bixbyite In2O3 (Ia-3), Cr replacing In, C2 In site, q = 0, 3 unpaired spins
functional: r²SCAN
separation between the chromium atom and each of its 2 nearest oxygen atoms: 2.03 Å
Cr–O stretching force constant for the 2 nearest O neighbors: 3.3 eV/Å²
distance from Cr to each of its 3rd to 4th closest O neighbors: 2.07 Å
Cr–O bond-stretching force constant k (3rd–4th closest O atoms): 2.2 eV/Å²
Cr–O distance (5th to 6th nearest O atoms): 2.08 Å
Cr–O stretching force constant for the 5th to 6th nearest O atoms: 1.4 eV/Å²

α-Ga2O3, Cr replacing Ga, charge state 0, 3 unpaired spins
functional: HSE
separation between the chromium atom and each of its 3 nearest oxygen atoms: 1.97 Å
Cr–O stretching force constant for the 3 nearest O neighbors: 6.0 eV/Å²
Cr–O distance (4th to 6th nearest O atoms): 2.01 Å
Cr–O stretching force constant for the 4th to 6th nearest O atoms: 4.6 eV/Å²